Within r2SCAN, the InPPt5(112) surface in P4/mmm, No. 123 is found to have a WF of 5.2 eV. Within r2SCAN, the Ge2Pt(331) surface in Fm-3m, No. 225 is found to have a WF of 4.7 eV. the omega-Hf(11-22) surface was studied in r2SCAN, where its WF equals 3.8 eV. Measurements on Hf (hcp, P63/mmc) find a work function of 3.6 eV (polycrystal). the Fe3Rh(211) surface in P4/mmm, No. 123 was studied in r2SCAN, where its WF equals 4.3 eV.